amorphous Al2O3 with 7.2 OH per nm², bis(ethylbenzene)molybdenum adsorbed on a full inhibitor layer of acetylacetone (enol) (bound by Hacac + OH* → C5H7O2* + H2O; 3.6 per nm²), less one molecule per cell,, 1.11 nm² cell
functional: optB88-vdW//r²SCAN+rVV10
remark: not checked against measurements; crowded by its periodic images; one patch of a glass that a learned potential made; the slab has a lower form
adsorption energy for molecular (undissociated) adsorption, negative if favourable: -1.00 eV

Rh(C2H4)2* dissociation into Rh(C2H4)* and C2H4* on Rh(111)
functional: rev-vdW-DF2
remark: this method missed its lab check
intrinsic activation energy of the surface step, from the adsorbed reactant: 0.09 eV

otherwise hydrogen-saturated 2×1 silicon (001) surface, band of the Ge-H stretch of GeH bonded to Ge and two Si (one mode per cell) at the reacting site after the step H2O(g) → OH* + H* (at the two atoms of one dimer (bare Ge and bare Ge)), 2.4 nm² supercell
functional: r²SCAN+rVV10
remark: not checked against measurements; this method's intensities are noisy on Si and Ge, and weak ones by twofold or more; the product may have lower forms
IIR per cell (E ⊥ surface): 26 km/mol

amorphous SiO2 with 4.1 OH per nm², reaction O-H* + MoCl5 → O-MoCl4* + HCl at a full inhibitor layer of butyl(dimethylamino)dimethylsilane (bound by SiMe2(nBu)(NMe2) + H* → SiC6H15* + C2H7N; 2.1 per nm²), less one molecule per cell,, 1.45 nm² cell
functional: r²SCAN+rVV10
remark: not checked against measurements; one patch of a glass that a learned potential made; the slab has a lower form
TS energy relative to separated reactants: -0.01 eV
ΔE‡ (from the adsorbed state): 0.66 eV
ΔETS, inhibited minus uninhibited surface, each at its best site: 0.40 eV
energy change of reaction from isolated reactants to adsorbed products: -0.61 eV
reaction energy from the separated reactants to the separated products: -0.25 eV

Br in place of one Pd atom 2.3 Å below the Pd(111) surface
functional: BEEF-vdW on rescaled rev-vdW-DF2 geometries
remark: the same calculation in rev-vdW-DF2 missed its lab check on pure metals
formation energy of substitutional Br on the Pd site relative to HBr(g) − 1/2 H2(g) and Pd(s): 1.46 eV
segregation energy E_seg with respect to the same type of site at a depth of 4.5 Å (negative if this site is favoured): 0.01 eV

monoclinic GaAl7N8 (Cm, monoclinic), Y_Al, atomically ordered alloy, substitution at the 2a Wyckoff site, 4 neighbouring N atoms, average site–N distance 1.90 Å
functional: DD-RSH-CAM
remark: a further charge may be stable
maximum stable charge state, q_max: 1 e
lowest stable defect charge state: 0.00 e

beta-silicon nitride (P63/m, hexagonal), Nb_Si, spin-polarized, total moment 1 μB at charge state 0 and 2 μB at charge state -1
functional: r²SCAN + one-dimensional multiphonon theory with HSE06 coupling
remark: from an extrapolated curve; other routes probably dominate; such values missed their lab check badly, and real capture can be far faster
electron trapping cross-section at 300 K, direct multiphonon mechanism, trap charge 0 before capture: 1e-20 cm²

wurtzite AlN with La on 8.33% of the cation sites, (0001) film at -1% biaxial strain, one quasi-random Al44La4N48 cell, uniform polarization reversal through the layered hexagonal structure
functional: DFT-r2SCAN
remark: not checked against measurements
activation barrier for ferroelectric switching: 497.9 meV per formula unit
energy of the switched state relative to the initial state, with the dopant sites unchanged: 0.8 meV per formula unit
spontaneous polarisation along c, taken as half the switched charge: 131.6 μC/cm2

GaAs (F-43m), interstitial Zn at the As core of the 30° Shockley partial, Burgers vector 1/6⟨112⟩, line along ⟨110⟩, glide plane (111), core structure: glide set, with its core atoms paired along the line, one defect per 16.0 Å of line
functional: dielectric-dependent r²SCAN hybrid on r²SCAN geometries
remark: the same calculation in r2SCAN missed its lab check in Si
dislocation binding energy with the Fermi level at the middle of the band gap, positive if attractive, defect charge +2 in the bulk and 0 at the dislocation core: 2.23 eV

amorphous In2O3 (a-In2O3), In atom (bonded to 5 O at 2.06 to 2.22 Å) (the higher in coupling of 2 such), melt-quench model no. 3, without defects
functional: LAK on r²SCAN geometries
remark: such values missed their lab check, which had only other elements; a learned potential made the glass
¹¹⁵In C_Q: 323 MHz

asymmetric 48.9° grain boundary (1 -4 0)/(-10 -2 7) (Σ51) in L12 Al3Lu
functional: r²SCAN + Landauer transport
remark: this method missed its lab check on pure metals' clean boundaries; a form of nearly equal energy has another resistance
specific resistance (resistance × area): 1.95 fΩ m²
1 − T̄ for electrons incident from the (1 -4 0) grain (T̄ = mean transmission probability): 53.1 %
1 − T̄ for electrons incident from the (-10 -2 7) grain (T̄ = mean transmission probability): 52.3 %
area-normalized Landauer conductance: 0.2700 ×10¹⁵ S/m²

amorphous SiOCN containing 11 atomic percent hydrogen (modeled as Si40O40N18C10H14), reaction Si-O + H2O → Si-OH + H-O of one molecule with one Si-O bond, one bond selected for low ETS, r = 1.68 Å, θ(Si–O–Si) = 133°, nearest neighbors of attacked Si: 2 O and 2 C, of leaving O: 2 Si
functional: PBE0-D3(BJ) on r²SCAN+rVV10 geometries
remark: the same calculation in r2SCAN+rVV10 missed its lab check on reaction energies; the glass is a bond-switching model; the attacked bond doesn't fully break
overall reaction energy from the free gas molecule and guest-free glass to the product (negative if downhill): 0.28 eV

a Ge dangling bond (backed by three Ge) near the interface of Al2O3 on Ge(001), 0.6 Å into the Ge from interface 2, the lower (001) face of Ge against Al2O3, total charge +1, reaction: Ge-H + H in a bond of the channel → bare Ge + H2
functional: DFT-HSE06
remark: one path at one site in one model; an end point may not be fully relaxed; the path dips below its start; the reactants have a lower arrangement; not checked against measurements
IS energy vs. isolated DB⁰ + H2(g) + h⁺ at the Ge VBM: 0.50 eV

clean (111) surface of copper, Cl atom (in Cl3MoO; bonded to Mo, and to 2 Cu of the surface) of reacted MoOCl4 (split into Cl3MoO (on Cu) and Cl (on Cu)), at a coverage of 1.14/nm²
functional: r²SCAN on r²SCAN+rVV10 geometries
remark: other products may be lower
net Bader charge of the chlorine atom in the ground state: -0.55 e
Cl Bader charge (core-hole state, incl. hole charge): -0.03 e
increase in the adsorbate's Bader electron population with the core hole (an overestimate of the charge transfer): 0.65

gaseous c-C4HF7, name: heptafluorocyclobutane
functional: ωB97M-V without VV10//ωB97X-D3(BJ)
electric dipole moment: 1.44 D
isotropic static electronic polarizability: 7.75 Å³

isolated neutral V–Sb diatomic system, energetically most favorable electronic state identified
functional: scalar-relativistic r²SCAN
HOMO eigenvalue at an interatomic distance of 1.2 Å: -4.20 eV
HOMO eigenvalue at an interatomic distance of 1.3 Å: -3.72 eV
HOMO eigenvalue at an interatomic distance of 1.4 Å: -3.87 eV
HOMO eigenvalue at an interatomic distance of 1.5 Å: -4.29 eV
HOMO eigenvalue at an interatomic distance of 1.6 Å: -4.06 eV
HOMO eigenvalue at an interatomic distance of 1.8 Å: -4.46 eV

reaction ring-C6* → chain-C6* on Co/Si-terminated CoSi(100), chain-C6: a chain of bare carbon atoms, ring-C6: a ring of bare carbon atoms
functional: harmonic transition-state theory on optB88-vdW//rev-vdW-DF2
remark: the same calculation in rev-vdW-DF2 missed its lab check on barriers; the surface itself rearranges; the barrier may be too low, as DFT didn't follow the whole path
log10 of the rate constant of the forward reaction in s⁻¹ at 200 °C: 7.5
log10 of the rate constant of the forward reaction in s⁻¹ at 300 °C: 8.5
log10 of the rate constant of the forward reaction in s⁻¹ at 400 °C: 9.3
log10(k_−1/s⁻¹), reverse step, T = 300 °C: -4.0

aqueous half-reaction [RuOF5]⁻ + 2 H⁺ + 2 e⁻ ⇌ [RuF5(H2O)]⁻
functional: LC-ωPBE-D3(BJ)/SMD//B3LYP-D4 with no outer waters
remark: the same calculation in ωB97M-V/SMD missed its lab check; the method's mean absolute error on like measurements is 0.44 V; a closed shell was kept, though an open one is lower
standard half-cell reduction potential versus SHE: 1.93 V

polar orthorhombic (Pca21) Hf0.5Zr0.5O2 with Ga on 12.5% of the cation sites and compensating vacancies on 3.12% of the O sites, (111) film at +2% biaxial strain, one quasi-random Hf14Zr14Ga4O62 cell, single domain, axis 1 the long one and 3 along the polarization as counted from fluorite
functional: DFT (LDA)
remark: not checked against measurements; the polar phase is strongly distorted
piezoelectric strain coefficient d33,f of a clamped thin film, normal to the film plane: 1.78 pm/V

zinc blende GaN doped with 58.3% Sc on the cation sites, zero stress, one Sc28Ga20N48 special quasirandom structure (SQS)
functional: HSE06 on r²SCAN+rVV10 geometries
remark: not checked against measurements
energy difference from the wurtzite phase, E − E_wurtzite: 121.9 meV per formula unit

(110)-oriented germanium with hydrogen surface termination outside the reaction site, band of the bend of GeH bonded to three Ge (2 modes per cell) at the reacting site before the step AsH3(g) → AsH2* + H* (at two bonded surface atoms (bare Ge and bare Ge)), 1.4 nm² supercell
functional: rev-vdW-DF2
remark: not checked against measurements
IIR per cell (E ⊥ surface): 1.7 km/mol

isolated neutral He–Ne diatomic system, lowest-lying state found, central collision (b = 0), energy in the centre-of-mass frame
functional: scalar-relativistic r²SCAN
remark: this method missed its lab check on noble gases' repulsion below 80 eV
r_min(E = 1000 eV): 0.139 Å
r_min(E = 3000 eV): 0.0653 Å

gas-phase dissociative ionization e⁻ + Ru(allyl)I(CO)3 → Ru(allyl)I(CO)2⁺ + CO + 2 e⁻
functional: r²SCAN-D4//ωB97X-D3(BJ)
remark: not checked against measurements
0 K thermochemical threshold energy: 9.31 eV

amorphous In-Zn oxide (In:Zn = 1:1), Zn atom (bonded to 4 O; 3.29 Å from the defect) at interstitial H (charge -1; as a hydroxyl; nearest metals In at 2.3 Å, In at 2.7 Å, Zn at 2.8 Å, In at 2.8 Å and Zn at 3.0 Å)
functional: HSE06 on r²SCAN geometries
remark: such values missed their lab check; a learned potential made the glass; it may ionize in a larger cell; metals trap two of the electrons, and in HSE06 such forms are almost never as stable as charge +1; includes a lasting rearrangement of the glass
⁶⁷Zn quadrupolar coupling constant C_Q: 16.5 MHz